Computed values

Within DFT (r2SCAN), Ca₃Fe₄P₄ in I4̄3m is found to have a mean Bader charge (Ca) of 1.38 e, a mean Bader charge (Fe) of 0.31 e and a mean Bader charge (P) of -1.35 e.

Within r2SCAN+rVV10, Ag₂BaSSe₃Si in Cm is found to have a mean Bader charge (Ag) of 0.34 e, a mean Bader charge (Ba) of 1.50 e, a mean Bader charge (Si) of 2.37 e, a mean Bader charge (Se) of -1.10 e and a mean Bader charge (S) of -1.25 e.

Within DFT (r2SCAN), TaNb2Mn9 in R-3m is found to have a mean Bader charge (Ta) of 0.81 e, a mean Bader charge (Nb) of 0.73 e and a mean Bader charge (Mn) of -0.25 e.

Ti6GaSb in Pm-3 was studied in DFT (r2SCAN), where its mean Bader charge (Ti) equals 0.59 e, its mean Bader charge (Ga) equals -1.71 e and its mean Bader charge (Sb) equals -1.82 e.

Within DFT (r2SCAN), Pt₂Zn₁₅Zr₂ in R3̄m is found to have a mean Bader charge (Zr) of 1.54 e, a mean Bader charge (Pt) of -1.10 e and a mean Bader charge (Zn) of -0.06 e.

Within r2SCAN+rVV10, F₅H₈InN₂ in C2/c is found to have a mean Bader charge (N) of -1.21 e, a mean Bader charge (H) of 0.52 e, a mean Bader charge (In) of 2.19 e and a mean Bader charge (F) of -0.78 e.

Within DFT (r2SCAN), AgAu2Zn in Imm2 is found to have a mean Bader charge (Ag) of 0.14 e, a mean Bader charge (Au) of -0.37 e and a mean Bader charge (Zn) of 0.61 e.

Within r2SCAN+rVV10, C19H8AuCl10Tl in P-1 is found to have a mean Bader charge (Tl) of 0.72 e, a mean Bader charge (Au) of 0.16 e, a mean Bader charge (C) of 0.04 e, a mean Bader charge (H) of 0.05 e and a mean Bader charge (Cl) of -0.21 e.

Sr5Al5Bi in P-6m2 was studied in DFT (r2SCAN), where its mean Bader charge (Sr) equals 1.25 e, its mean Bader charge (Al) equals -0.83 e and its mean Bader charge (Bi) equals -2.06 e.

Within DFT (r2SCAN), LaNi2SnN in Cmcm is found to have a mean Bader charge (La) of 1.69 e, a mean Bader charge (Ni) of -0.09 e, a mean Bader charge (Sn) of -0.02 e and a mean Bader charge (N) of -1.50 e.

RhTaTi₂ in P4/mmm was studied in DFT (r2SCAN), where its mean Bader charge (Ti) equals 1.17 e, its mean Bader charge (Ta) equals -0.80 e and its mean Bader charge (Rh) equals -1.54 e.

Cu5(SeO3)4Cl2 in P21/c was studied in r2SCAN+U, where its mean Bader charge (Cu) equals 1.23 e, its mean Bader charge (Se) equals 2.09 e, its mean Bader charge (Cl) equals -0.57 e and its mean Bader charge (O) equals -1.12 e.